| compound | symmetry | method | lowest optical phonon at the zone centre (negative if imaginary) [cm⁻¹] |
|---|---|---|---|
| cobalt tungsten antimonide CoWSb2 | P6_3/mmc, No. 194 | SOGGA11 | 78.32 |
| BaSrHf2O6 | R3m | SevenNet-0 (machine-learned potential) | -104.5 |